Calculated properties

## Mg4CdZnS6 (space group P2/m)
GGA-PBEsol results
bulk modulus: 82 GPa

## Ir6Al2B (space group Fm-3m)
PET-MAD-S 1.6 (machine-learned potential) results
remark: without LO-TO splitting
top optical phonon: 755 cm⁻¹

## La3Y3Bi3Te2Se (space group Cm)
PET-MAD-S 1.6 (machine-learned potential) results
energy of formation: -1.5 eV per atom

## Mg2SiGeSb4 (space group I-4)
AM05 results
lowest optical phonon at the zone centre (negative if imaginary): 43.38 cm⁻¹

## ZnCd2 (space group Fm-3m)
optB88-vdW results
bulk modulus: 43 GPa

## KCN (space group Pnma)
HSE results
density: 0.909 g/cm³
mean distance to the nearest neighbour: 1.715 Å
lattice constant a: 10.53 Å
lattice constant b: 5.021 Å
lattice constant c: 9.003 Å
mean distance from the K site to its 4 nearest neighbours: 2.841 Å
observed: KCN (Fm-3m): density 1.553 g/cm³

## MgLu2O4 (space group Imma)
r2SCAN+D3(BJ)-ATM results
energy of formation: -3.5 eV per atom

## Si2CGe (space group P63mc)
GGA-PBEsol results
energy of formation: 0.3 eV per atom